Computed values

PBEsol + non-self-consistent spin-orbit coupling on rescaled r2SCAN geometries gives a suspended (111)-oriented film, 1.42 nm in thickness, of elemental silver in #225 (thickness 6 ML, temperature 300 K, current direction [10-1]) (remark: not checked against measurements) a ballistic conductance per width G/W at -0.2 eV relative to the Fermi level of 16.6 G₀/nm, a ballistic conductance per width G/W at -0.1 eV relative to the Fermi level of 16.5 G₀/nm, a ballistic conductance per width G/W at +0.1 eV relative to the Fermi level of 17.0 G₀/nm and a ballistic conductance per width G/W at +0.2 eV relative to the Fermi level of 17.4 G₀/nm.

rev-vdW-DF2 gives the reaction Al(CH3CH(CH2)CH3)2(Me-amd)* → Al(CH3CH(CH2)CH3)(Me-amd)* + CH3CH(CH2)CH3* on Al-terminated RuAl(100) (Me-amd: N,N'-dimethylacetamidinate) (remark: this method missed its lab check) an activation energy from the adsorbed reactant of 0.61 eV and a transition-state energy referenced to the vapor-phase reactant of -1.26 eV.

B3LYP-D4/C-PCM gives Ge–Si bond oxidation in Ge(SiH3)(OH)2-SiH3 (SiGe cluster model) by aqueous H2O2 (explicit solvation by 2 extra waters, 1 molar etchant, oxidation in more than one elementary step) (remark: this method missed its lab check; ωB97M-V's barriers for Ge and SiGe are far above those from measured etch rates) an increase in Gibbs energy at 25 °C across the pair of points setting the barrier in ωB97M-V of 68.0 kJ mol⁻¹.

RPBE//rev-vdW-DF2 predicts that MoO2F on Mo(111) (remark: the same calculation in rev-vdW-DF2 missed its lab check) has an adsorption energy E_ads (negative = bound) of -5.15 eV and a formation energy (reference phases: Mo(s), HF(g), H2O(g), H2(g)) of -3.79 eV.